{"formula": "SnMoO₄", "sg": "No. 65", "xc": "hybrid DFT (HSE06)", "theoretical lowest direct bandgap [eV]": 1.38}
{"formula": "erbium trihydride", "sg": "No. 225", "xc": "DFT (r2SCAN)", "optical dielectric constant (real part, 633 nm)": 10, "imaginary relative permittivity (2nk) at 633 nm": 14}